DFT results

In3 Te4 (R-3m), +1% biaxial strain in the (0001) plane, other dimensions held by DFT (LDA) → near-Fermi-level density of states (DOS, window half-width ≈ 0.2 eV) 0.244 states/eV per atom, strain energy per atom 2.032 meV per atom, mean in-plane stress σ∥ (positive = tensile) 1.071 GPa
Ag2CdSnSe4 (I-42m) by hybrid DFT (HSE06) → computed band-gap energy 0.70 eV